RPBE gives diffusion of the pair of substitutional Cl and a vacancy on Cu sites along the (101)[010] symmetric tilt grain boundary in θ-CuAl2 (remark: not checked against measurements; the defect's lowest form includes an antisite, and might come apart; a lower structure of the clean boundary exists) a segregation energy from the same defect in bulk CuAl2 (negative if bound) of -1.18 eV.